rev-vdW-DF2 predicts that the reaction CH3C(C)CHC(C)CH3* → CH3C(C)CH* + CH3CC* on Ru(0001) precovered with 2.0 CN per nm² (1.02 nm² cell) has a carbon–carbon distance in the transition structure (bond being broken) of 2.08 Å, an absolute value of the transition-state imaginary frequency, frozen slab of 369 1/cm, a net QTAIM charge on the adsorbate in the transition state of -1.05 e and a zero-point vibrational energy correction to the forward reaction barrier of -0.10 eV.
rev-vdW-DF2 gives CHCC* dissociation into CH* and C2* on Mo(110) a carbon–carbon distance in the transition structure (bond being broken) of 1.95 Å, an absolute value of the transition-state imaginary frequency, frozen slab of 398 1/cm, a net QTAIM charge on the adsorbate in the transition state of -2.01 e and a zero-point vibrational energy correction to the forward reaction barrier of -0.05 eV.